- diamond cubic Si (space group Fd-3m), fluorine interstitial defect complexed with a substitutional boron impurity, charge 0, C1 but nearly Cs symmetry, local vibrational mode: the 2nd highest of 4, shared by the defect's B and F: RPBE at r2SCAN's lattice harmonic wavenumber (64-site cell, one k-point) 625 cm-1
- amorphous SiO2 with 4.1 OH per nm², band of the antisymmetric C-H stretch of CH3 bonded to N (the lower in wavenumber of 2 such; 4 modes per cell) at the reacting site before the step O-H* + O-Hf(C5H5)(NMe2)2* → (O)2Hf(C5H5)(NMe2)* + HNMe2 (earlier: HfCp(NMe2)3 binds at O-H and loses NMe2 as HNMe2), 1.5 nm² cell: PBEsol (remark: such values missed their lab check in r2SCAN+rVV10; one small patch, and a learned potential made the glass) harmonic wavenumber (intensity-weighted mean) 2941 cm-1